Task: estimate the transition-state theory on rev-vdW-DF2//r2SCAN+rVV10 result for the reaction [C11H26NSi]* + HfCp(NMe2)3 → NMe2* + [C11H26NSi]Hf(C5H5)(NMe2)2* (HfCp(NMe2)3 = (cyclopentadienyl)tris(dimethylamido)hafnium) at a full inhibitor layer of (dimethylamino)dimethyl(octyl)silane (bound by SiMe2(nOct)(NMe2) → SiC11H26N* + CH3*; 1.3 per nm²) on bare W(110) (1.48 nm² cell, gas at 10 Pa) (remark: not checked against measurements; from a constrained structure, not a true saddle; with estimated vibrations).
Answer: common logarithm of the forward reaction rate coefficient (per second, from the adsorbed state) at 250 °C -34.2

Task: estimate the transition-state theory on optB88-vdW//r2SCAN+rVV10 result for the reaction C6H5S* + H2 → PhSH + H* at a full inhibitor layer of benzenethiol (bound by PhSH → C6H5S* + ½ H2; 5.4 per nm²) on bare copper(111) (1.48 nm² supercell, gas pressure 10 Pa) (remark: r2SCAN+rVV10 missed its lab check on layers' densities and losses; may be too slow, as its settled product isn't used).
Answer: Arrhenius desorption energy E_des of the gaseous product, T = 250 °C 0.84 eV and lg(k_des/s⁻¹) for gaseous product desorption, T = 250 °C 9.3

Q: What does transition-state theory on optB88-vdW//r2SCAN+rVV10 give for the reaction Mo(cht)(CO)3 → Mo(cht)(CO)2* + CO* (Mo(cht)(CO)3 = tricarbonyl(cycloheptatriene)molybdenum) at a full inhibitor layer of aniline (bound by aniline → C6H6N* + ½ H2; 4.5 per nm²) on bare TiN(100) (1.78 nm² cell, gas at 10 Pa) (remark: not checked against measurements; from a constrained structure, not a true saddle; the inhibitors move aside, over an unknown barrier; with estimated vibrations)?
A: The common logarithm of the forward reaction rate coefficient (per second, from the adsorbed state) at 250 °C is -34.7.

Task: estimate the transition-state theory on optB88-vdW//r2SCAN+rVV10 result for the reaction Mo(CO)6 → MoC6O6(NH2)* (in which the surface's Si-N bond parts, with what it took from the surface in brackets) on low-cristobalite SiO2(101) carrying 4.9 surface-bound NH2 species per nm² (1.63 nm² supercell, gas pressure 10 Pa) (remark: r2SCAN+rVV10 missed its lab check on sticking probabilities; the product can fall back, so it assumes a further step that takes 1 s; the slab has a lower form; the surface is metastable, as it has a lower form; with estimated vibrations).
Answer: log₁₀ of the net reaction rate per surface site (s⁻¹) at 150 °C, side reactions ignored -11.9, log₁₀ of the net reaction rate per surface site (s⁻¹) at 250 °C, side reactions ignored -9.7, log₁₀ of the net reaction rate per surface site (s⁻¹) at 350 °C, side reactions ignored -9.5 and log₁₀ of the net reaction rate per surface site (s⁻¹) at 450 °C, side reactions ignored -10.0